Relaxed structures from a DFT study of gaseous Cr(C6H6); name: (benzene)chromium

They can include metastable forms and fragments. An ion may have rearranged or come apart. Learned potentials proposed many of the starting structures.

The neutral form of Cr(C6H6) (6 C, 1 Cr and 6 H atoms, septet), relaxed in ωB97X-D3(BJ):
13
pbc="F F F"
Cr -1.479 0.137 -1.714
C -0.847 -0.636 0.939
C -0.73 0.761 0.943
C 0.242 1.385 0.149
C 1.099 0.612 -0.647
C 0.982 -0.785 -0.65
C 0.01 -1.408 0.144
H -1.612 -1.121 1.55
H -1.403 1.364 1.557
H 0.326 2.475 0.144
H 1.852 1.099 -1.271
H 1.644 -1.387 -1.278
H -0.086 -2.497 0.135

The cation of Cr(C6H6) (6 C, 1 Cr and 6 H atoms, charge +1, sextet), relaxed in ωB97X-D3(BJ):
13
pbc="F F F"
Cr -1.307 0.118 -1.521
C -0.881 -0.631 0.914
C -0.758 0.773 0.916
C 0.227 1.395 0.121
C 1.086 0.612 -0.677
C 0.962 -0.791 -0.678
C -0.022 -1.413 0.117
H -1.629 -1.114 1.549
H -1.412 1.379 1.548
H 0.337 2.482 0.14
H 1.861 1.094 -1.28
H 1.643 -1.4 -1.28
H -0.106 -2.503 0.13

The anion of Cr(C6H6) (6 C, 1 Cr and 6 H atoms, charge -1, sextet), relaxed in ωB97X-D3(BJ):
13
pbc="F F F"
Cr -1.214 -3.335 -3.719
C -1.105 0.016 0.962
C -0.206 0.94 1.506
C 1.001 1.204 0.853
C 1.308 0.541 -0.34
C 0.41 -0.382 -0.882
C -0.797 -0.645 -0.229
H -2.053 -0.19 1.471
H -0.448 1.456 2.44
H 1.705 1.929 1.275
H 2.254 0.745 -0.852
H 0.632 -0.908 -1.816
H -1.489 -1.371 -0.669
